First-principles data

Task: estimate the r2SCAN with HSE06's opening result for an amorphous SiO2/HfO2 stack with an oxide layer whose cations are 75% tantalum and 25% magnesium (remark: a learned potential made the glass).
Answer: theoretical electronic band gap of the slab model 4.74 eV